Calculated properties

At the r2SCAN+rVV10 level, Sm-substituted polar orthorhombic Hf$_{0.5}$Zr$_{0.5}$O$_{2}$ with Sm on 12.5% of cation sites and 3.12% of the O sites vacant to compensate it (no applied stress, random alloy modelled by one Hf$_{14}$Zr$_{14}$Sm$_{4}$O$_{62}$ SQS, single-domain, axis convention: 1 the longest axis, 3 parallel to P on the fluorite-referenced branch) (remark: the polar phase is strongly distorted) shows a C33 (clamped-ion) of 442 GPa. According to r2SCAN+rVV10, Be-substituted wurtzite ZnO (25% cation-site substitution) ((0001) film, -3% biaxial strain, one Zn$_{36}$Be$_{12}$O$_{48}$ SQS, single-domain) has a C33 (clamped-ion) of 393 GPa. At the r2SCAN+rVV10 level, polar Pca2₁ Hf$_{0.5}$Zr$_{0.5}$O$_{2}$ with cation-site fractions of 12.5% Al and 12.5% Nb (no applied stress, random alloy modelled by one Hf$_{12}$Zr$_{12}$Al$_{4}$Nb$_{4}$O$_{64}$ SQS, single-domain, axis convention: 1 the longest axis, 3 parallel to P on the fluorite-referenced branch) shows a C33 (clamped-ion) of 451 GPa. According to r2SCAN+rVV10, polar orthorhombic (Pca21) ZrO2 with Ca on 3.12% of the cation sites and compensating vacancies on 1.56% of the O sites ((001) film at -2% biaxial strain, one quasi-random Zr31CaO63 cell, single domain, axis 1 the long one and 3 along the polarization as counted from fluorite) has a C33 (clamped-ion) of 431 GPa.